Simulation summary

## AlGaSSe2 (P43)
PET-OMat-S (machine-learned potential) results
atomic volume: 28 A^3/atom

## NaPbRhH6 (F-43m)
BEEF-vdW results
remark: doubtful
harmonic mean of the directional hole effective masses: 1.280 mₑ